First-principles data

Task: estimate the PBE result for ordered ZnS$_{0.5}$Se$_{0.5}$ (space group P-4m2) (+0.5% biaxial strain parallel to (001)).
Answer: (001) out-of-plane strain -0.570 %

Task: estimate the r²SCAN result for a 2D form of SnSSe (remark: doubtful).
Answer: ionization potential (IP) 6.41 eV